Computed values

With DFT (r2SCAN), we obtain for monoclinic O8 Ti1 W1 Y2 (space group C2, monoclinic) a magnetic moment per atom of 0.00 μB per atom.